Compound; Symmetry; Case; experiment; Theory; Remark; Result
ScZrTi₂P₂ (scandium zirconium titanium phosphide); I4mm; -; -; hybrid DFT (HSE06); doubtful: it includes the strain energy of another functional's geometry; energy of formation -1.3 eV/atom
Cd5ZnSe4Te2; P3m1; -; -; DFT (r2SCAN); -; "lattice constant a 4.377 Å; lattice constant c 21.60 Å; density 5.554 g/cm³; mean distance to the nearest neighbour 2.649 Å"
ordered CaTe₀.₂Se₀.₈; Immm; -; -; TPSSh; -; calculated band gap 2.4 eV
La-Au compound LaAu₄; I4/mmm; -; -; optB86b-vdW; -; density of states within about 0.2 eV of the Fermi level 0.352 states/eV per atom
Sc₃Y₂GaN₆ (scandium yttrium gallium nitride); P3m1; -; -; DFT (LDA); doubtful: it includes the strain energy of another functional's geometry; energy of formation -1.7 eV/atom
Sr-Ca-Au-Ag compound SrCaAuAg; Amm2; -; -; v2-sregTM; -; "density of states within about 0.2 eV of the Fermi level 0.607 states/eV per atom; mean Fermi velocity 4.842 10⁵ m/s"
InSiTe₃; P-31m; +0.8% (0001) biaxial strain; -; MACE-MPA-0+D3(BJ) (machine-learned potential); -; "energy relative to the unstrained cell 1.127 meV/atom; mean in-plane stress, positive in tension 0.724 GPa"
Au₈SF₆; R-3; -; -; AK13; doubtful; "mean electronic relative permittivity 8.454; long-wavelength refractive index (mean over directions) 2.908"
MnSiO₃; R-3; -0.8% (0001) biaxial strain; unstrained MnSiO3 (rhodonite, P-1): refractive index 1.73 (at 589 nm, anisotropic crystal); HSE06+BSE; -; "binding energy of the lowest direct exciton 1.184 eV; energy of the lowest bright exciton 4.169 eV; refractive index at 589 nm with excitons 1.874"
ZrS₃ (zirconium sulfide); P2₁/m; uniaxial strain ε = +1.5% along [100]; -; r2SCAN+D3(BJ); -; "energy relative to the unstrained cell 1.374 meV/atom; uniaxial stress, positive in tension 1.476 GPa"
Mg-Cd-Sc-Zr compound MgCdSc₈Zr₂; I4/mmm; -; -; hybrid DFT (HSE06); -; "density of states within about 0.4 eV of the Fermi level 1.035 states/eV per atom; highest zone-centre vibration of the computed cell 265.1 cm⁻¹; energy of mixing from MgSc4Zr and CdSc4Zr in the P4/mmm structure -5.778 meV/atom"
Ta-Ru compound Ta₃Ru; P4/mmm; -; -; DFT (r2SCAN); -; "lattice constant a 3.201 Å; lattice constant c 6.553 Å; density 15.92 g/cm³; mean distance to the nearest neighbour 2.781 Å; mean distance from Ta to its 8 nearest neighbours 2.804 Å"
Mn2Ge; P63/mmc; +3% shear strain between [0001] and [11-20]; -; DFT (PBEsol); -; "density of states within about 0.2 eV of the Fermi level 0.936 states/eV per atom; spin polarisation near the Fermi level -19.17 %; largest spin moment on one atom 2.159 μB; energy relative to the unstrained cell 1.012 meV/atom; shear stress 0.954 GPa"
B₃NP₂; Imm2; uniaxial strain ε = -3% along [010]; -; PBEsol0; -; calculated smallest direct gap 2.682 eV
ordered MgSe₀.₅Te₀.₅; P4/mmm; strained +3.38% in shear between [100] and [001]; -; DFT (r2SCAN); -; lowest optical phonon at the zone centre (negative if imaginary) 27.30 cm⁻¹
NaLiCuPS₄; I-4; -1.6% (001) biaxial strain; -; HISS; -; calculated band gap 3.8 eV